When Pb3CuZr5 (P6_3/mcm) is calculated with r²SCAN, the E_f is -0.4 eV per atom.
When lithium vanadium oxyphosphate (LiVO(PO4)) (Pnma) is calculated with r2SCAN+U, the density is 3.35 g/cc and the decomposition energy (negative if stable) is -37 meV/atom.
We ran r²SCAN on Ga6Fe6Y (Immm) and found that its density is 7.57 g/cc, its decomposition energy (negative if stable) is -4 meV/atom, its cohesive energy is 4.06 eV per atom and its total density of states (TDOS) at EF is 0.42 per eV per atom.
When the (001) facet of CuRhNd (Imma) is calculated with r²SCAN, the E_surf is 1.3 J/m².
When Ba4OF6 (P4_2/nmc) (temperature: 300) is calculated with HSE, the HSE06 lattice thermal conductivity κ_lat in the c direction at 300 K from the phonon Boltzmann equation is 2.75 W/m·K.
When rhombohedral Ni3Se2 (R32) is calculated with r²SCAN, the E_f is -0.3 eV per atom. In the lab, Ni3Se2 (R32) shows a formation enthalpy of -179.5 kJ/mol (298.15 K, direct reaction calorimetry).
When the (114) facet of Mo7Ta (Immm) is calculated with r²SCAN, the work function Φ is 4.5 eV.
We ran r²SCAN on Li4OsO5 (I4/m) and found that its E_f is -1.8 eV per atom.
We ran HSE on CaZrGeO5 (P-1) and found that its E_f is -2.8 eV per atom.
We ran r2SCAN's bands fitted to HSE06's (with spin-orbit coupling) on chalcopyrite copper gallium disulfide (I-42d) and found that its HSE06+SOC band gap of the bands used is 2.20 eV.
When Sn2Te3 (R-3m) is calculated with optB86b-vdW, the cell volume per atom is 32 Å3/atom.
When double perovskite MoMnBa2O6 (Fm-3m) is calculated with r2SCAN+U, the Λ50 (r2SCAN+U phonon BTE, 300 K) is 9.1 nm, the four-phonon contribution to the total scattering rate of heat-carrying phonons at 300 K (BTE, r2SCAN+U) is 14.6 % and the Δκ_lat/κ_lat on full isotopic enrichment of every element (r2SCAN+U, 300 K) is 0.55 %.
We ran r²SCAN on BeCd4Te5 (I-4) (gap: HSE06, wavelength: 589, thickness: 30) and found that its calculated Kane energy EP of the lowest direct interband transition is 12.49 eV.
We ran r2SCAN+rVV10 on InHf2P (P6_3/mmc) and found that its incompressibility is 118 GPa.
We ran Boltzmann equation in r2SCAN+rVV10 on SnAg2Te2Se (Cmc2_1) and found that its mean relative phonon linewidth at 300 K (dispersion-corrected r2SCAN) is 8.0 %.
When ZnMg3O4 (Cm) is calculated with r2SCAN+rVV10, the lowest zone-centre optical mode frequency is 136 1/cm and the maximum zone-center phonon frequency with LO-TO splitting is 708 1/cm.